Q: What does PET-OMat-S (machine-learned potential) give for a Cu-for-Au substitution (Cu_Au) in tetragonal Pd3AuZn4 (P4/mmm) (substitution level 1/4)?
A: The substitution energy E_sub is 0.35 eV.

Q: What does r2SCAN+rVV10 give for an O-for-N substitution (O_N) (next to 2 Al, 3 In and 1 Sc) in monoclinic Sc2In3AlN6 (P2/m) (substitution level 1/12) (remark: doubtful: it includes the strain energy of another functional's geometry)?
A: The substitution energy E_sub is -1.88 eV.

Q: What does PET-OMat-S (machine-learned potential) give for a Ge-for-Si substitution (Ge_Si) in trigonal Zr5Si3 (P-31m) (substitution level 1/18)?
A: The substitution energy E_sub is 0.02 eV.

Task: estimate the HSE06 result for an Al-for-Ge substitution (Al_Ge) in orthorhombic CdSnGeO4 (Pmc2_1) (substitution level 1/4) (remark: doubtful: it includes the strain energy of another functional's geometry).
Answer: substitution energy E_sub -3.28 eV

Task: estimate the HSE06 result for an In-for-Al substitution (In_Al) in tetragonal NiCu2Al (P4/mmm) (substitution level 1/8).
Answer: substitution energy E_sub 1.02 eV

Task: estimate the PBEsol result for an In-for-Al substitution (In_Al) in trigonal LuAuAl (P31m) (substitution level 1/9).
Answer: substitution energy E_sub 0.28 eV

Q: What does SevenNet-0 (machine-learned potential) give for Ga substituting for Sn in Zr6IrSn2 (P-62m) (1 in 6)?
A: The substitution energy E_sub is 0.05 eV.

Task: estimate the r²SCAN result for a Rh-for-Au substitution (Rh_Au) in tetragonal TiAu2 (I4/mmm) (substitution level 1/18).
Answer: substitution energy E_sub -0.71 eV

Task: estimate the MACE-MPA-0 (machine-learned potential) result for an Ag-for-Cu substitution (Ag_Cu) in cubic Co7Cu (Fm-3m) (substitution level 1/4).
Answer: substitution energy E_sub 1.21 eV

Q: What does BEEF-vdW give for a La-for-Ba substitution (La_Ba) (next to 2 Ga and 6 Pt) in triclinic Ba3Pt3Ga (P-1) (substitution level 1/12) (remark: doubtful: it includes the strain energy of another functional's geometry)?
A: The substitution energy E_sub is -0.42 eV.

Q: What does r2SCAN+SOC give for a Pb-for-Zr substitution (Pb_Zr) (15-fold site) in orthorhombic Zr3AlS (Cmcm) (substitution level 1/18) (remark: doubtful: it includes the strain energy of another functional's geometry)?
A: The substitution energy E_sub is 2.21 eV.

Q: What does PBEsol give for an As-for-Te substitution (As_Te) (site 3 of 4) in trigonal MgCd5Se2Te4 (P3m1) (substitution level 1/12)?
A: The substitution energy E_sub is 1.64 eV.

Q: What does PBEsol give for a Mo-for-vanadium substitution (Mo_V) in cubic CsVCl6 (F-43m) (substitution level 1/4)?
A: The substitution energy E_sub is 0.80 eV.

Task: estimate the r²SCAN result for an Ag-for-Ru substitution (Ag_Ru) in tetragonal Mo2RuAl5 (P4/mmm) (substitution level 1/4).
Answer: substitution energy E_sub 0.42 eV

Q: What does r²SCAN give for a Pb-for-Ti substitution (Pb_Ti) in AlB2-type TiB2 (substitution level 1/8)?
A: The substitution energy E_sub is 10.07 eV.

Q: What does r²SCAN give for an As-for-Si substitution (As_Si) in cubic Sc4Si3 (I-43d) (substitution level 1/12)?
A: The substitution energy E_sub is -1.46 eV.

Q: What does PBEsol give for a P-for-C substitution (P_C) in monoclinic LaCO (C2/m) (substitution level 1/8)?
A: The substitution energy E_sub is 1.03 eV.

Q: What does LDA give for a Mn-for-Fe substitution (Mn_Fe) in monoclinic KFeSe2 (C2/c) (substitution level 1/8) (remark: doubtful: it includes the strain energy of another functional's geometry)?
A: The substitution energy E_sub is -0.15 eV.

Q: What does r2SCAN+rVV10 give for a Mo-for-Co substitution (Mo_Co) in hexagonal Co3Si (P6_3/mmc) (substitution level 1/18)?
A: The substitution energy E_sub is 0.44 eV.

Task: estimate the PET-MAD-S 1.6 (machine-learned potential) result for Ga substituting for Si (9-fold site) in PdNi2Si4 (R-3m) (1 in 16).
Answer: substitution energy E_sub -0.17 eV

Task: estimate the LDA result for an Ir-for-Pt substitution (Ir_Pt) in trigonal Mg6Rh2Pt (P-3m1) (substitution level 1/4) (remark: doubtful: it includes the strain energy of another functional's geometry).
Answer: substitution energy E_sub 1.11 eV

Task: estimate the LDA result for an Os-for-Fe substitution (Os_Fe) in tetragonal TiFeO4 (I-4m2) (substitution level 1/5) (remark: doubtful: it includes the strain energy of another functional's geometry).
Answer: substitution energy E_sub 0.54 eV

Q: What does HSE06 give for a P-for-O substitution (P_O) (3-fold site) in cubic Bi12SnO20 (I23) (substitution level 1/20)?
A: The substitution energy E_sub is 4.26 eV.

Q: What does SevenNet-0 (machine-learned potential) give for Sn substituting for Ge in Mn2FeGeN (I4/mcm) (1 in 8)?
A: The substitution energy E_sub is 0.39 eV.